Simulation summary

We ran DFT (PBE) on SnSi7C8 in Pm (+2.25% [010]/[001] shear strain) and found that its hole effective mass (harmonic mean over directions) is 0.672 m_0, its elastic strain energy is 2.407 meV/atom and its stress in shear is 3.071 GPa.
When CaWO4 (calcium tungstate) in I41/a (at 6 gigapascals) is calculated with DFT (r2SCAN) (remark: doubtful), the hole effective mass (harmonic mean over directions) is 2.047 m_0.
We ran DFT (PBE) on NbTaLiNaO6 in R3 and found that its hole effective mass (harmonic mean over directions) is 2.540 m_0.
When Lu2SiO5 (LSO) in P21/c (-0.75% equibiaxial strain in (001)) is calculated with DFT (PBE), the hole effective mass (harmonic mean over directions) is 2.109 m_0, the elastic strain energy is 1.515 meV/atom and the mean in-plane stress (negative in compression) is -2.419 GPa.
We ran DFT (PBEsol) on SnPbSTe in R3m (remark: doubtful: the gap is so narrow that the bands may be inverted) and found that its hole effective mass (harmonic mean over directions) is 0.099 m_0.
When AlSb (zincblende, F-43m) is measured, the hole mass is 0.4 m_e (300 K). When wurtzite aluminum antimonide is calculated with DFT (PBEsol), the hole effective mass (harmonic mean over directions) is 0.212 m_0.
We ran TASK on ZrCoP in F-43m and found that its hole effective mass (harmonic mean over directions) is 1.119 m_0.
We ran mBJ on Fe2ScAlO6 in R3 (remark: doubtful) and found that its hole effective mass (harmonic mean over directions) is 4.553 m_0.
When CaCdBe6S8 in P-42m is calculated with DFT (r2SCAN), the hole effective mass (harmonic mean over directions) is 0.967 m_0.
When cubic cesium tin bromide in Pm-3m (ε_[110] = +1%, uniaxial) is calculated with PBE+D3(BJ), the hole effective mass (harmonic mean over directions) is 0.051 m_0, the elastic strain energy is 0.196 meV/atom and the axial stress under uniaxial loading (tensile positive) is 0.172 GPa.
We ran DFT (PBEsol) on Cs5Cl3Br2 in Cmmm (+2% [010] uniaxial strain, lateral dimensions fixed) and found that its hole effective mass (harmonic mean over directions) is 1.216 m_0, its elastic strain energy is 1.099 meV/atom and its axial stress under uniaxial loading (tensile positive) is 0.552 GPa.
When Pb4SSe2Te in Pm is calculated with rev-vdW-DF2, the hole effective mass (harmonic mean over directions) is 0.220 m_0.
We ran PBEsol+U on Zr2PbBaO6 in P4mm (remark: doubtful) and found that its hole effective mass (harmonic mean over directions) is 1.701 m_0.
We ran r2SCAN+rVV10 on HgSnS2 in R3m and found that its hole effective mass (harmonic mean over directions) is 0.778 m_0.
We ran DFT (PBEsol) on Al2YLaO6 in I-42m (+3% (100) biaxial strain, out-of-plane dimension fixed) and found that its hole effective mass (harmonic mean over directions) is 0.964 m_0, its elastic strain energy is 27.70 meV/atom and its mean in-plane stress (negative in compression) is 13.22 GPa.
As measured, ZnSe (F-43m) has a hole mass of 0.6 m_e (density-of-states). When wurtzite ZnSe in P63mc is calculated with MS2, the hole effective mass (harmonic mean over directions) is 0.315 m_0.
We ran DFT (PBEsol) on Ge3Si3N8 in P3 (+1% equibiaxial strain in (11-20)) and found that its hole effective mass (harmonic mean over directions) is 1.438 m_0 and its mean in-plane stress (negative in compression) is 3.818 GPa.
When AgGaSeTe in Cc (+1.2% biaxial strain in the (001) plane) is calculated with DFT (PBE) (remark: doubtful: the gap is so narrow that the bands may be inverted), the hole effective mass (harmonic mean over directions) is 0.093 m_0.
We ran DFT (r2SCAN) on Pb2ScSbO6 in P4/mmm (+3.6% (100) biaxial strain, out-of-plane dimension fixed) and found that its hole effective mass (harmonic mean over directions) is 0.691 m_0, its elastic strain energy is 37.02 meV/atom and its mean in-plane stress (negative in compression) is 11.28 GPa.
When Al2Ga3InAs6 in P3m1 is calculated with DFT (r2SCAN), the hole effective mass (harmonic mean over directions) is 0.220 m_0.
When SrTiO3 (strontium titanate) in Pm-3m (at the lattice parameters of SrHfO3) is calculated with DFT (PBEsol) (remark: doubtful), the hole effective mass (harmonic mean over directions) is 1.254 m_0.
We ran DFT (PBE) on α-quartz-type carbon dioxide (at 10 gigapascals) (remark: doubtful) and found that its hole effective mass (harmonic mean over directions) is 1.759 m_0.
We ran rSCAN on Ti2PbCaO6 in Imm2 and found that its hole effective mass (harmonic mean over directions) is 1.371 m_0.
We ran LAK on K2SnGeCl6 in Pm (+1.5% biaxial strain in the (100) plane) (remark: doubtful) and found that its hole effective mass (harmonic mean over directions) is 0.896 m_0.